Simulation summary

K2PbHgCl6 in R3, rhombohedral
functional: DFT-r2SCAN
static dielectric constant: 12.8

CaSn2S3 in I4/mmm, tetragonal
functional: PET-OMAD-S (machine-learned potential)
remark: without LO-TO splitting
highest zone-center phonon: 224 cm-1